compound	system	theory	remark	result
clean (001) face of HfO2 in the monoclinic phase	surface O atom (bonded to 4 Hf; 2.9 Å below the adsorbate-free surface's top heavy atom) beside intact adsorbed acetylacetone (enol), coverage 0.95 per nm²	PBEsol ΔSCF on r²SCAN+rVV10 geometries	its lab check passed, but had no case like this; the surface is metastable, as it has a lower form; at best metastable, as a reacted form is lower; a bond of the surface opens	O 1s binding energy (referenced to the vacuum level of the adsorbate-free surface, calibrated to one measured line) 536.04 eV; O 1s chemical shift referenced to the substrate's own O 1s line -0.15 eV
dehydrated a-SiO2 (strained, exposed Si sites, 1.4 free OH nm⁻²)	surface O atom (bonded to Si, and to Hf of the adsorbate; 0.9 Å below the adsorbate-free surface's top heavy atom; one of 2 alike) beside reacted HfBr4 (split into Br3Hf (on O and Si) and Br (on Si)), coverage 0.69 per nm²	r²SCAN ΔSCF on r²SCAN+rVV10 geometries	its lab check passed, but had no case like this; one small patch, and a learned potential made the glass; the surface is metastable, as it has a lower form; other products may be lower	O 1s binding energy (referenced to the vacuum level of the adsorbate-free surface, calibrated to one measured line) 536.86 eV; O 1s chemical shift referenced to the substrate's own O 1s line -1.31 eV; O 1s CLS in the initial-state approximation, relative to the substrate peak -0.60 eV; relaxation contribution to the O 1s chemical shift with respect to the substrate peak -0.71 eV
hydroxylated α-Al2O3(0001), with 15.3 bridging OH per nm²	surface O atom (bonded to 2 Al, and to Zr of the adsorbate; accepting an H bond from O; level with the adsorbate-free surface's top heavy atom) beside the adsorbed product of the step O-H* + Zr(NMe2)4 → O-Zr(NMe2)3* + HNMe2, coverage 0.73 per nm²	PBEsol ΔSCF on r²SCAN+rVV10 geometries	its lab check passed, but had no case like this; the product may have lower forms	O 1s binding energy (referenced to the vacuum level of the adsorbate-free surface, calibrated to one measured line) 533.64 eV; O 1s chemical shift referenced to the substrate's own O 1s line -0.70 eV